Calculated properties

r²SCAN run on CdCu₂GeSTe₃ (space group Cm, #8), iodine replacing tellurium (site 1 of 2), substituted fraction x = 1/12 finished: substitution energy E_sub = 0.44 eV
GGA-PBEsol run on wurtz-stannite Ag₂CdS₄Si, chlorine replacing sulfur (site 1 of 3), substituted fraction x = 1/16 finished: substitution energy E_sub = 1.12 eV
MS-PBEl run on marcasite-type N₂Ru, zinc replacing ruthenium, substituted fraction x = 1/8 (remark: doubtful: it includes the strain energy of another functional's geometry) finished: substitution energy E_sub = 0.37 eV
GGA-PBEsol run on rhombohedral BaBiO₃ (space group R3̄, #148), lutetium replacing barium, substituted fraction x = 1/6 finished: substitution energy E_sub = -1.28 eV
r²SCAN run on CsCl-type InRh (space group Pm3̄m, #221), aluminum replacing indium, substituted fraction x = 1/16 finished: substitution energy E_sub = -0.88 eV
HSE run on NiAs-type AlP, tellurium replacing phosphorus, substituted fraction x = 1/18 (remark: doubtful: it includes the strain energy of another functional's geometry) finished: substitution energy E_sub = 0.32 eV
TM run on Cr₅V₃ (space group Cmmm, #65), niobium replacing vanadium (site 1 of 2), substituted fraction x = 1/12 (remark: doubtful: it includes the strain energy of another functional's geometry) finished: substitution energy E_sub = 0.67 eV
r²SCAN run on Cu₅ScSn₂ (space group P4/mmm, #123), yttrium replacing scandium, substituted fraction x = 1/4 finished: substitution energy E_sub = 0.17 eV
r2SCAN+SOC run on Ba2ZnSn (space group P21/m), Ge substituting for Sn, 1 in 8 (remark: doubtful: it includes the strain energy of another functional's geometry) finished: substitution energy E_sub = 0.35 eV
PET-OMAD-S (machine-learned potential) run on As₃Ga₄In₂P₃ (space group P1, #1), tin replacing indium (next to 2 As and 2 P), substituted fraction x = 1/4 finished: substitution energy E_sub = 0.33 eV
r²SCAN run on AlAs₂B (space group P4̄m2, #115), selenium replacing arsenic (next to 2 Al and 2 B), substituted fraction x = 1/16 (remark: doubtful) finished: substitution energy E_sub = 0.72 eV
HSE run on In₉Rh₂ (space group P2₁/c, #14), cobalt replacing rhodium, substituted fraction x = 1/8 finished: substitution energy E_sub = 2.41 eV
GGA-PBEsol run on S₃Ti₂ (space group R3̄, #148), antimony replacing sulfur, substituted fraction x = 1/18 finished: substitution energy E_sub = 2.51 eV
GGA-PBEsol run on GaGe₃Te₄Y₈ (space group R3̄m, #166), silicon replacing germanium, substituted fraction x = 1/6 finished: substitution energy E_sub = 0.38 eV
HSE06+D3(BJ) run on CuSiO3 (space group Pmma), Ca substituting for Cu, 1 in 8 (remark: not the ground state) finished: substitution energy E_sub = -4.76 eV
r2SCAN+rVV10 run on KTlTe2 (space group I4/mcm), In substituting for Tl, 1 in 8 finished: substitution energy E_sub = -0.89 eV
r²SCAN run on BaSi2 (space group P4332), Sc substituting for Ba, 1 in 8 finished: substitution energy E_sub = 1.42 eV
GGA-PBEsol run on BiO₃Y (space group C2/c, #15), germanium replacing bismuth, substituted fraction x = 1/8 finished: substitution energy E_sub = 0.37 eV
BEEF-vdW run on As₃La₂PPd₄ (space group P4̄m2, #115), silver replacing palladium (site 1 of 3), substituted fraction x = 1/16 (remark: doubtful: it includes the strain energy of another functional's geometry) finished: substitution energy E_sub = 0.96 eV
r²SCAN run on high-pressure clinoenstatite (MgSiO3) (space group C2/c), Cr substituting for Si, 1 in 8 finished: substitution energy E_sub = 3.33 eV
PBEsol+D3 run on Ga₂Se₃ (space group I4₁md, #109), chlorine replacing selenium (3-fold site), substituted fraction x = 1/24 (remark: doubtful: it includes the strain energy of another functional's geometry) finished: substitution energy E_sub = 0.63 eV
r²SCAN run on Ca₂Pd₃PtSi₄ (space group C222, #21), aluminum replacing silicon (site 3 of 3), substituted fraction x = 1/12 finished: substitution energy E_sub = 0.05 eV
TM run on Th2S3-type O₃Ti₂, hafnium replacing titanium (site 2 of 2), substituted fraction x = 1/16 (remark: doubtful: it includes the strain energy of another functional's geometry) finished: substitution energy E_sub = -0.59 eV
r2SCAN+D3(BJ)-ATM run on Cl₆NbRb₂ (space group Fm3̄m, #225), sulfur replacing chlorine, substituted fraction x = 1/24 finished: substitution energy E_sub = 0.60 eV
r²SCAN run on M'-GdO₄Ta, germanium replacing tantalum, substituted fraction x = 1/4 finished: substitution energy E_sub = 7.12 eV
GGA-PBEsol run on AlMgPt₂ (space group I4/mmm, #139), silver replacing magnesium, substituted fraction x = 1/8 finished: substitution energy E_sub = 1.31 eV
r2SCAN+rVV10 run on GaInN₂ (space group Cm, #8), carbon replacing nitrogen (site 8 of 8), substituted fraction x = 1/16 finished: substitution energy E_sub = 3.36 eV
r2SCAN+rVV10+SOC run on Sb₃SeZr₅ (space group P6₃/mcm, #193), sulfur replacing selenium, substituted fraction x = 1/4 (remark: doubtful: it includes the strain energy of another functional's geometry) finished: substitution energy E_sub = -1.11 eV
r²SCAN run on CdS₃TeZn₃ (space group Cm, #8), phosphorus replacing sulfur (site 3 of 3), substituted fraction x = 1/12 finished: substitution energy E_sub = 1.53 eV
GGA-PBEsol run on Al₂AsGa₂Sb₃ (space group Pm, #6), tellurium replacing arsenic (next to 1 Al and 3 Ga), substituted fraction x = 1/4 (remark: doubtful) finished: substitution energy E_sub = 0.49 eV
WC run on C₅MoSi₂Ti₂ (space group P3m1, #156), magnesium replacing titanium (site 1 of 2), substituted fraction x = 1/8 (remark: doubtful: it includes the strain energy of another functional's geometry) finished: substitution energy E_sub = 2.34 eV
r2SCAN+D3(BJ)-ATM run on GeLa₂O₉Zr₂ (space group C2/m, #12), phosphorus replacing oxygen (site 3 of 7), substituted fraction x = 1/18 finished: substitution energy E_sub = 5.76 eV